First-principles data

Compound, Space group, Theory, Result
TiIrBi, "F-43m, no. 216", r2SCAN+D4, theoretical density 12.22 g cm⁻³; decomposition energy (negative if stable) 80 meV/atom
SrPbMnO4, "C2/m, no. 12", r2SCAN+rVV10, net spin moment 0.00 μB/atom